compound, space group, system, theory, bulk elastic modulus [GPa]
tetragonal CaAg6Sn2, "P4/mmm, No. 123", -, MACE-MPA-0 (machine-learned potential), 57
trigonal RuCu5Al4, "P3m1, No. 156", -, SevenNet-l3i5 (machine-learned potential), 130
NaBe2Zn2P3, R3m, R3m order with 67% unlike pairs, DFT (PBEsol), 61
VMo5, Cmmm, -, PET-OMat-S (machine-learned potential), 241
rhombohedral AsGaCl6, "R-3, No. 148", -, DFT (PBEsol), 33
orthorhombic MgCdHg2S4, "Pmm2, No. 25", -, DFT (PBEsol), 60
trigonal Ir3RhCo6, "P3m1, No. 156", -, MACE-MPA-0 (machine-learned potential), 263
tetragonal TiTa4W5, "P4/mmm, No. 123", -, EAM (force field), 233
tetragonal Ti7Ni, "I4/mmm, No. 139", -, MACE-MPA-0 (machine-learned potential), 114
hexagonal Fe2Ni7, "P-62m, No. 189", -, PET-OMat-S (machine-learned potential), 193
monoclinic Ru3Pt2Ni, "C2/m, No. 12", -, MACE-MPA-0 (machine-learned potential), 275
trigonal CaYCu2Sn2, "P-3m1, No. 164", -, PET-MAD-S 1.6 (machine-learned potential), 56